Within r²SCAN-D4/SMD//B3LYP-D4 with 12 explicit outer waters, the aqueous [TeOF(OH)4]⁻/[TeOF(OH)2]⁻ redox couple (reduction consumes 2 H⁺ and 2 e⁻ and releases 2 H2O) (remark: the method's mean absolute error on like measurements is 0.30 V; a species may have a lower form) is found to have a standard reduction potential vs SHE of 0.90 V.
Within PBE0-D3(BJ)/SMD//B3LYP-D4 with 12 explicit outer waters, the aqueous redox couple [TeO2F2(OH)2]²⁻/[TeO2F2]²⁻, written as [TeO2F2(OH)2]²⁻ + 2 H⁺ + 2 e⁻ ⇌ [TeO2F2]²⁻ + 2 H2O (remark: the method's mean absolute error on like measurements is 0.19 V) is found to have a standard reduction potential vs SHE of 1.13 V.
Within ωB97M-V/C-PCM//B3LYP-D4 with no outer waters, the aqueous half-reaction [TiOCl3(H2O)2]⁻ + H⁺ + e⁻ ⇌ [TiCl3(OH)(H2O)2]⁻ (remark: the same calculation in ωB97M-V/SMD missed its lab check) is found to have a standard reduction potential vs SHE of 0.24 V.
the aqueous half-reaction [TeOF4(OH)]⁻ + 2 H⁺ + 2 e⁻ ⇌ [TeF4(OH)]⁻ + H2O was studied in ωB97M-V/C-PCM//B3LYP-D4 with no outer waters (remark: the same calculation in ωB97M-V/SMD missed its lab check), where its standard reduction potential vs SHE equals 1.26 V.